HSE06 on r2SCAN geometries run on a-InGaZnO4 at a low density of 5.53 g/cm³, H atom (neighbours Ga at 1.72 Å (which has 4 O), Zn at 1.78 Å (3 O); nearest O at 2.64 and 2.66 Å) at an O vacancy holding one H (charge +1; as H on metal; the missing O was bonded to 1 Ga and 3 Zn; nearest metals Ga at 1.9 Å, Zn at 2.1 Å, Zn at 2.7 Å, Zn at 3.3 Å and Zn at 3.4 Å) (remark: such values missed their lab check, which had only other elements; a learned potential made the glass; the sign means little, as η is near 1) finished: ²H C_Q = -0.037 MHz, electric-field-gradient (EFG) asymmetry η = 0.89